{"formula": "low-density amorphous InGaZnO₄ (5.24 g/cm³)", "case": "Zn atom (bonded to 4 O at 1.89 to 2.31 Å), defect-free quenched configuration #8", "xc": "LAK on r2SCAN geometries", "remark": "such values missed their lab check; a learned potential made the glass; the sign means little, as η is near 1", "⁶⁷Zn quadrupole coupling constant (C_Q) [MHz]": 35.8}